DFT results

Formula & Symmetry & Theory & Energy separation between the two highest valence bands [eV] \\
\hline
C$_{13}$H$_{13}$N$_{3}$O$_{5}$ & P-1 & r2SCAN+rVV10 & 0.02 \\
NaCN2H & Pbcm & DFT (r2SCAN) & 0.00 \\
LiTl2PSe4 & I-4 & r2SCAN+rVV10 & 0.61 \\
CdP$_{2}$ (cadmium diphosphide) & I4$_{1}$22 & DFT (r2SCAN) & 0.68 \\
C10H12AgF4N2NbO3 & Cmme & r2SCAN+rVV10 & 0.00 \\
CsHS$_{2}$O$_{6}$F$_{2}$ & C2/c & DFT (r2SCAN) & 0.00 \\
C$_{14}$H$_{10}$Cl$_{2}$N$_{4}$ & C2/c & r2SCAN+rVV10 & 0.00 \\
RbGeIBr$_{2}$ & P2$_{1}$/m & r2SCAN+rVV10 & 0.00 \\
K$_{5}$AsS$_{4}$F$_{2}$ & Amm2 & r2SCAN+rVV10 & 0.15 \\
Ca2P2Se6 & P21/c & DFT (r2SCAN) & 0.00 \\
Ag2CrO4 & Fddd & DFT (r2SCAN) & 0.07 \\
RbAtF & I4/mmm & r2SCAN+rVV10 & 1.11 \\
YZn$_{3}$As$_{3}$ & Pnma & DFT (r2SCAN) & 0.01 \\
Na$_{2}$(SH)I & P2$_{1}$/m & DFT (r2SCAN) & 0.00 \\
InAlS$_{2}$ & C2/m & r2SCAN+rVV10 & 1.50 \\
AuSc2NpO8 & C2/m & DFT (r2SCAN) & 0.52 \\
Pa(SeO$_{3}$)$_{2}$F & C2/c & DFT (r2SCAN) & 0.03 \\
Ba2Zn2P2O & C2/m & DFT (r2SCAN) & 0.00 \\
C$_{8}$H$_{12}$CdN$_{6}$S$_{4}$ & P2$_{1}$/c & r2SCAN+rVV10 & 0.00 \\
CsLiAc$_{2}$O$_{4}$ & Cmcm & DFT (r2SCAN) & 0.00 \\
BaLa$_{2}$F$_{8}$ & C2/m & DFT (r2SCAN) & 0.23 \\
RbCaInCl$_{4}$ & I4mm & r2SCAN+rVV10 & 0.92 \\
MgGeBr$_{4}$ & R-3m & r2SCAN+rVV10 & 1.17 \\
Al1 Bi1 Hf2 Ni2 & #122 & DFT (r2SCAN) & 0.00 \\
Tl$_{2}$DyScS$_{4}$ & P2/m & DFT (r2SCAN) & 0.89 \\
C$_{12}$H$_{20}$O$_{4}$ & P2$_{1}$ & r2SCAN+rVV10 & 0.18 \\
C14H10ClNO6 & P-1 & r2SCAN+rVV10 & 0.00 \\
CsRb$_{2}$MgF$_{5}$ & Immm & DFT (r2SCAN) & 0.00 \\
YAgS$_{2}$ & I4$_{1}$md & DFT (r2SCAN) & 0.00 \\
BaMo$_{2}$O$_{5}$(SeO$_{3}$)$_{2}$ & Cmc2$_{1}$ & DFT (r2SCAN) & 0.00 \\
Rb3HoSc2Te6 & C2/m & r2SCAN+rVV10 & 0.00 \\
Rb2PdO2 & Immm & DFT (r2SCAN) & 0.77 \\